DFT results

Within DFT (r2SCAN), Mg2PN3 (Cmc21) (+2% biaxial strain in the (100) plane, other dimensions held) is found to have an energy relative to the unstrained cell of 9.186 meV/atom and a mean in-plane stress, positive in tension of 6.995 GPa.
Within r²SCAN+D3(BJ)-ATM, Au4H4SeS3 (Cm) (-1.6% biaxial strain in the (100) plane) is found to have an energy relative to the unstrained cell of 0.494 meV/atom and a mean in-plane stress, positive in tension of -0.264 GPa.